DFT results

amorphous ternary oxide containing gallium and zinc in a mole ratio of 2 to 1, O atom (bonded to 2 Ga and 1 Zn; 3.22 Å from the defect) at interstitial H (charge +1; as a hydroxyl; nearest metals Ga at 2.3 Å, Zn at 2.5 Å, Zn at 2.5 Å, Ga at 2.9 Å and Ga at 3.1 Å); r2SCAN (remark: not checked against measurements; a learned potential made the glass; without the cell's charged background, about 0.2 eV higher per unit of positive charge; with the core hole its sign may differ); initial-state O 1s binding-energy shift (relative to its element's mean in the defect-free film): 0.21 eV; initial-state O 1s binding-energy shift (relative to the same atom without the defect): 0.06 eV
amorphous ternary oxide containing indium and zinc in a mole ratio of 2 to 1, O atom (bonded to 1 In and 2 Zn; 3.46 Å from the defect) at an O vacancy with one H 2.8 Å away (charge -1; as H on metal; the missing O was bonded to 3 In; the metals nearest to the vacant site are In at 1.4 Å, Zn at 2.0 Å, Zn at 2.4 Å, In at 2.5 Å and Zn at 3.2 Å); r2SCAN (remark: not checked against measurements; a learned potential made the glass; the structure isn't a minimum in HSE06; it may ionize in a larger cell; metals trap two of the electrons, and in HSE06 such forms are almost never as stable as charge +1; without the cell's charged background, about 0.2 eV higher per unit of positive charge; with the core hole its sign may differ); initial-state O 1s binding-energy shift (relative to its element's mean in the defect-free film): -0.11 eV; initial-state O 1s binding-energy shift (relative to the same atom without the defect): 0.18 eV